First-principles data

crystal	space group	functional	result
orthorhombic LaInGaSn	Pmmm	r²SCAN	electrons per atom (filled shells, In 5p) 1.7; band centre from the Fermi level (filled shells, In 5p) -2.89 eV; electrons per atom (filled shells, Ga 4s) 1.3; band centre from the Fermi level (filled shells, Ga 4s) -5.39 eV; electrons per atom (filled shells, Ga 4p) 1.7; band centre from the Fermi level (filled shells, Ga 4p) -2.40 eV
AgMnSe2	P-3m1	r²SCAN	electrons per atom (filled shells, Ag 4d) 9.8; band centre from the Fermi level (filled shells, Ag 4d) -3.96 eV; electrons per atom (filled shells, Mn 3d) 5.3; band centre from the Fermi level (filled shells, Mn 3d) -3.45 eV; electrons per atom (filled shells, Se 4p) 4.8; band centre from the Fermi level (filled shells, Se 4p) -3.27 eV
Ca2Os2O7	Fd-3m	r²SCAN	electrons per atom (filled shells, Os 5d) 5.3; band centre from the valence band top (filled shells, Os 5d) -4.63 eV; electrons per atom (filled shells, O 2p) 5.0; band centre from the valence band top (filled shells, O 2p) -3.88 eV
tetragonal Nb<sub>2</sub>Co<sub>2</sub>AlSb	I-42d	r²SCAN	electrons per atom (filled shells, Sb 5s) 1.4; band centre from the valence band top (filled shells, Sb 5s) -10.39 eV; electrons per atom (filled shells, Sb 5p) 3.5; band centre from the valence band top (filled shells, Sb 5p) -3.80 eV
PdPtGa	Pnma	r²SCAN	electrons per atom (filled shells, Ga 4p) 2.1; band centre from the Fermi level (filled shells, Ga 4p) -4.25 eV
orthorhombic CaLaPdPt	Amm2	r²SCAN	electrons per atom (filled shells, La 5d) 2.2; band centre from the Fermi level (filled shells, La 5d) -2.59 eV; electrons per atom (filled shells, La 4f) 0.2; band centre from the Fermi level (filled shells, La 4f) -2.48 eV; electrons per atom (filled shells, Pd 4d) 9.4; band centre from the Fermi level (filled shells, Pd 4d) -3.23 eV
monoclinic CaMn<sub>6</sub>AlGe<sub>5</sub>	Cm	r²SCAN	electrons per atom (filled shells, Mn 3d) 5.7; band centre from the Fermi level (filled shells, Mn 3d) -2.69 eV; electrons per atom (filled shells, Al 3p) 2.3; band centre from the Fermi level (filled shells, Al 3p) -3.03 eV; electrons per atom (filled shells, Ge 4s) 1.5; band centre from the Fermi level (filled shells, Ge 4s) -8.90 eV
LaFe2In	Pmma	r²SCAN	electrons per atom (filled shells, In 5s) 1.2; band centre from the Fermi level (filled shells, In 5s) -5.74 eV; electrons per atom (filled shells, In 5p) 2.2; band centre from the Fermi level (filled shells, In 5p) -2.05 eV
NdMn3V4O12	R-3	r2SCAN+U	electrons per atom (filled shells, O 2p) 5.0; band centre from the valence band top (filled shells, O 2p) -4.65 eV
cubic FeIrCuGa	F-43m	r²SCAN	electrons per atom (filled shells, Fe 3d) 6.6; band centre from the Fermi level (filled shells, Fe 3d) -3.27 eV; electrons per atom (filled shells, Ir 5d) 8.2; band centre from the Fermi level (filled shells, Ir 5d) -3.24 eV; electrons per atom (filled shells, Cu 3d) 9.7; band centre from the Fermi level (filled shells, Cu 3d) -3.31 eV
orthorhombic CsK<sub>2</sub>Sn<sub>2</sub>Cl<sub>7</sub>	Imm2	r2SCAN+rVV10	electrons per atom (filled shells, Sn 5p) 1.4; electrons per atom (filled shells, Cl 3p) 5.6; band centre from the valence band top (filled shells, Cl 3p) -2.80 eV
trigonal RbNaThBr<sub>6</sub>	P-31c	r2SCAN+rVV10	electrons per atom (filled shells, Rb 4p) 6.0; band centre from the valence band top (filled shells, Rb 4p) -8.66 eV; electrons per atom (filled shells, Th 6d) 2.1; electrons per atom (filled shells, Th 5f) 0.6; band centre from the valence band top (filled shells, Th 5f) -0.52 eV; electrons per atom (filled shells, Br 4p) 5.5
Zn2Ga8Al3	Cmmm	r²SCAN	electrons per atom (filled shells, Zn 3d) 9.9; band centre from the Fermi level (filled shells, Zn 3d) -7.93 eV; electrons per atom (filled shells, Ga 4s) 1.3; band centre from the Fermi level (filled shells, Ga 4s) -5.74 eV; electrons per atom (filled shells, Ga 4p) 2.1; band centre from the Fermi level (filled shells, Ga 4p) -3.91 eV
rhombohedral Ce<sub>5</sub>Th<sub>3</sub>N<sub>8</sub>	R-3m	r²SCAN	electrons per atom (filled shells, Ce 5d) 1.7; band centre from the Fermi level (filled shells, Ce 5d) -2.73 eV; electrons per atom (filled shells, Ce 4f) 1.1; band centre from the Fermi level (filled shells, Ce 4f) -0.77 eV; electrons per atom (filled shells, Th 6d) 1.8; band centre from the Fermi level (filled shells, Th 6d) -3.05 eV
Cs3La3PuO8	R-3m	r2SCAN+U	electrons per atom (filled shells, Pu 6d) 1.4; band centre from the valence band top (filled shells, Pu 6d) -2.85 eV; electrons per atom (filled shells, Pu 5f) 4.8; band centre from the valence band top (filled shells, Pu 5f) -1.23 eV; electrons per atom (filled shells, O 2p) 4.9; band centre from the valence band top (filled shells, O 2p) -2.14 eV
monoclinic Sc<sub>2</sub>Pt<sub>3</sub>Cu<sub>4</sub>	C2/m	r²SCAN	electrons per atom (filled shells, Sc 3d) 1.9; band centre from the Fermi level (filled shells, Sc 3d) -2.94 eV; electrons per atom (filled shells, Pt 5d) 9.1; band centre from the Fermi level (filled shells, Pt 5d) -3.49 eV; electrons per atom (filled shells, Cu 3d) 9.7; band centre from the Fermi level (filled shells, Cu 3d) -2.83 eV
cubic perovskite potassium nickel trifluoride	-	r2SCAN+U	electrons per atom (filled shells, K 3p) 6.0; band centre from the valence band top (filled shells, K 3p) -10.35 eV; electrons per atom (filled shells, Ni 3d) 8.1; band centre from the valence band top (filled shells, Ni 3d) -1.42 eV; electrons per atom (filled shells, F 2p) 5.8; band centre from the valence band top (filled shells, F 2p) -2.49 eV
trigonal BaRhRuO<sub>6</sub>	P312	r²SCAN	electrons per atom (filled shells, Ba 5p) 5.9; band centre from the valence band top (filled shells, Ba 5p) -11.42 eV; electrons per atom (filled shells, Rh 4d) 6.8; band centre from the valence band top (filled shells, Rh 4d) -3.84 eV; electrons per atom (filled shells, Ru 4d) 5.5; band centre from the valence band top (filled shells, Ru 4d) -4.74 eV
La3P2Se	Immm	r2SCAN+rVV10	electrons per atom (filled shells, La 5d) 2.0; electrons per atom (filled shells, La 4f) 0.2; band centre from the Fermi level (filled shells, La 4f) -2.32 eV; electrons per atom (filled shells, P 3p) 3.8; band centre from the Fermi level (filled shells, P 3p) -2.47 eV; electrons per atom (filled shells, Se 4p) 4.5
LaEuTe4	P4mm	r2SCAN+rVV10	electrons per atom (filled shells, Te 5s) 1.7; band centre from the Fermi level (filled shells, Te 5s) -10.87 eV; electrons per atom (filled shells, Te 5p) 4.3; band centre from the Fermi level (filled shells, Te 5p) -2.50 eV
monoclinic Li<sub>5</sub>CuS<sub>3</sub>	C2/c	r²SCAN	electrons per atom (filled shells, Cu 3d) 9.8; band centre from the valence band top (filled shells, Cu 3d) -1.26 eV; electrons per atom (filled shells, S 3p) 5.4; band centre from the valence band top (filled shells, S 3p) -3.01 eV
La2Ag3Au2	C2/m	r²SCAN	electrons per atom (filled shells, La 5d) 2.3; band centre from the Fermi level (filled shells, La 5d) -2.47 eV; electrons per atom (filled shells, La 4f) 0.2; band centre from the Fermi level (filled shells, La 4f) -2.64 eV; electrons per atom (filled shells, Ag 4d) 9.8; band centre from the Fermi level (filled shells, Ag 4d) -4.88 eV
orthorhombic YPdPt	Cmcm	r²SCAN	electrons per atom (filled shells, Y 4d) 1.9; band centre from the Fermi level (filled shells, Y 4d) -2.96 eV; electrons per atom (filled shells, Pd 4d) 9.3; band centre from the Fermi level (filled shells, Pd 4d) -3.34 eV; electrons per atom (filled shells, Pt 5d) 9.0; band centre from the Fermi level (filled shells, Pt 5d) -3.09 eV
cubic Cs<sub>2</sub>PbMgI<sub>6</sub>	Fm-3m	r2SCAN+rVV10	electrons per atom (filled shells, Cs 5p) 6.0; band centre from the valence band top (filled shells, Cs 5p) -7.50 eV; electrons per atom (filled shells, Pb 6s) 2.0; band centre from the valence band top (filled shells, Pb 6s) -6.71 eV; electrons per atom (filled shells, Pb 6p) 1.6; electrons per atom (filled shells, I 5p) 5.6
rhombohedral Rb<sub>2</sub>K<sub>2</sub>ZnBi<sub>2</sub>	R-3m	r2SCAN+rVV10	electrons per atom (filled shells, Bi 6s) 1.8; band centre from the valence band top (filled shells, Bi 6s) -9.66 eV; electrons per atom (filled shells, Bi 6p) 4.6; band centre from the valence band top (filled shells, Bi 6p) -0.73 eV
tetragonal LaPd<sub>4</sub>Bi<sub>4</sub>	I4/m	r2SCAN+rVV10	electrons per atom (filled shells, Bi 6s) 1.8; band centre from the Fermi level (filled shells, Bi 6s) -11.04 eV; electrons per atom (filled shells, Bi 6p) 3.2; band centre from the Fermi level (filled shells, Bi 6p) -3.01 eV
La3Fe7Al2	R-3m	r²SCAN	electrons per atom (filled shells, La 5d) 2.7; band centre from the Fermi level (filled shells, La 5d) -2.09 eV; electrons per atom (filled shells, La 4f) 0.2; band centre from the Fermi level (filled shells, La 4f) -1.42 eV; electrons per atom (filled shells, Fe 3d) 6.7; band centre from the Fermi level (filled shells, Fe 3d) -2.46 eV
trigonal magnesium hexafluorogermanate	P312	r²SCAN	electrons per atom (filled shells, Ge 4s) 0.5; band centre from the valence band top (filled shells, Ge 4s) -6.53 eV; electrons per atom (filled shells, Ge 4p) 0.7; band centre from the valence band top (filled shells, Ge 4p) -3.74 eV; electrons per atom (filled shells, F 2p) 5.7; band centre from the valence band top (filled shells, F 2p) -1.54 eV
orthorhombic Mg<sub>5</sub>NiAg<sub>6</sub>	Immm	r²SCAN	electrons per atom (filled shells, Ni 3d) 9.0; band centre from the Fermi level (filled shells, Ni 3d) -0.99 eV; electrons per atom (filled shells, Ag 4d) 9.9; band centre from the Fermi level (filled shells, Ag 4d) -5.30 eV
orthorhombic Nd<sub>3</sub>RuO<sub>7</sub>	Amm2	r²SCAN	electrons per atom (filled shells, Nd 5d) 1.2; band centre from the valence band top (filled shells, Nd 5d) -2.63 eV; electrons per atom (filled shells, Ru 4d) 5.5; band centre from the valence band top (filled shells, Ru 4d) -4.03 eV; electrons per atom (filled shells, O 2p) 4.9; band centre from the valence band top (filled shells, O 2p) -2.29 eV
GaSCl	Pmn21	r2SCAN+rVV10	electrons per atom (filled shells, Ga 4s) 0.9; band centre from the valence band top (filled shells, Ga 4s) -7.18 eV; electrons per atom (filled shells, Ga 4p) 1.6; electrons per atom (filled shells, S 3p) 4.5; band centre from the valence band top (filled shells, S 3p) -2.30 eV; electrons per atom (filled shells, Cl 3p) 5.4
monoclinic K<sub>2</sub>CeMgTe<sub>4</sub>	P2/m	r2SCAN+rVV10	electrons per atom (filled shells, K 3p) 6.0; band centre from the valence band top (filled shells, K 3p) -13.55 eV; electrons per atom (filled shells, Ce 5d) 2.1; electrons per atom (filled shells, Ce 4f) 1.1; band centre from the valence band top (filled shells, Ce 4f) -0.56 eV; electrons per atom (filled shells, Te 5s) 1.8